Computed values

single bromine atom on a suspended graphene membrane with one carbon atom missing; rev-vdW-DF2 on r2SCAN+rVV10 geometries (remark: barely checked against measurements); deepest-site energy with respect to the adsorbed atom on the undefected layer: -1.82 eV
lone zirconium atom on a free-standing one-layer 1T-SnS2 membrane with one missing S atom in the top face; RPBE on r2SCAN+rVV10 geometries (remark: the same calculation in r2SCAN+rVV10 missed its lab check; a lower state that displaces an atom of the sheet isn't counted); energy of the most strongly bound site measured from the adatom state on the pristine sheet: -2.27 eV
isolated Pb atom on defective free-standing ML 1H-MoSe2 (one V_Se, upper Se sublayer); r2SCAN+rVV10 (remark: this method missed its lab check); energy of the most strongly bound site measured from the adatom state on the pristine sheet: -2.38 eV; transition-state energy for passing through the sheet, relative to an adatom on the pristine sheet: 4.18 eV
isolated Pt atom on free-standing monolayer 1H-MoS2 with one Re-for-Mo substitution; RPBE on r2SCAN+rVV10 geometries (remark: the same calculation in r2SCAN+rVV10 missed its lab check; a lower state that displaces an atom of the sheet isn't counted); energy of the most strongly bound site measured from the adatom state on the pristine sheet: -0.20 eV
single indium atom on free-standing graphene with a C monovacancy under a 6% biaxial tensile strain; HSE06+rVV10 on r2SCAN+rVV10 geometries (remark: the same calculation in r2SCAN+rVV10 missed its lab check); energy of the most strongly bound site measured from the adatom state on the pristine sheet: -2.81 eV; transition-state energy for passing through the sheet, relative to an adatom on the pristine sheet: -2.58 eV
one Si atom on a free-standing graphene sheet with a double-vacancy defect; rev-vdW-DF2 on r2SCAN+rVV10 geometries (remark: r2SCAN+rVV10 missed the one such barrier measured; partly strain, at r2SCAN+rVV10's lattice constant); energy relative to an adatom on the pristine sheet, at the transition state for passing through: -1.87 eV
single manganese atom on free-standing graphene with a C monovacancy under a 2% biaxial tensile strain; RPBE on r2SCAN+rVV10 geometries (remark: the same calculation in r2SCAN+rVV10 missed its lab check); energy of the most strongly bound site measured from the adatom state on the pristine sheet: -6.18 eV; transition-state energy for passing through the sheet, relative to an adatom on the pristine sheet: -3.90 eV
single S atom on free-standing nanoporous graphene (one hexagon of six C atoms removed, 6 pore-edge atoms substituted by O); HSE06-D3(BJ) on r2SCAN+rVV10 geometries (remark: r2SCAN+rVV10 missed the one such barrier measured; partly strain, at r2SCAN+rVV10's lattice constant); energy relative to an adatom on the pristine sheet, at the transition state for passing through: 0.59 eV
In on free-standing 1L h-BN with a V_B under +2% biaxial strain (tensile); RPBE on r2SCAN+rVV10 geometries (remark: the same calculation in r2SCAN+rVV10 missed its lab check); energy of the most strongly bound site measured from the adatom state on the pristine sheet: -5.05 eV; transition-state energy for passing through the sheet, relative to an adatom on the pristine sheet: -4.12 eV